Simulation summary

Nb4Pb2Ba3O15 [P3m1]
functional: mBEEF
remark: doubtful: it includes the strain energy of another functional's geometry
enthalpy of formation: -2.8 eV atom⁻¹

Ag4Pd3 [Immm]
functional: PBEsol
remark: without LO-TO splitting
highest optical phonon frequency at Γ: 199 1/cm

V2InYO8 [I-4m2], vanadium-site titanium (site 2 of 2), 1 out of 8
functional: r2SCAN
total magnetization of the cell: 1 μ_B
largest single-site spin moment (m_max): 0.175 μ_B

Zr2PS2 [R-3m], sulfur-site carbon, 1 out of 14
functional: r2SCAN+D3(BJ)
a: 3.676 Å
c: 26.67 Å
avg. dopant–NN distance (3 neighbors): 2.091 Å
volume change per atom: 0.033 %

ZnCd3STe3 [R3m], neutral cadmium-on-zinc antisite defect, 32-atom cell, chemical potentials of the pure elements
functional: PBEsol
formation energy E_f: 0.0 eV

Sn4CoSc [Fmmm], cobalt-site rhodium, 1 out of 4
functional: r2SCAN+rVV10
near-Fermi-level density of states (DOS, window half-width ≈ 0.4 eV): 0.464 states/eV per atom

ilmenite-type MgGeO3 [R-3], Pt substituting for Mg, 1 in 8
functional: r2SCAN
total magnetization of the cell: 1.999 μ_B
largest single-site spin moment (m_max): 1.376 μ_B
median optical transition energy: 11.10 eV

SnY5S4 [I4/m], sulfur-site carbon, 1 out of 12
functional: PET-OMat-S (machine-learned potential)
ΔE_sub: 2.7 eV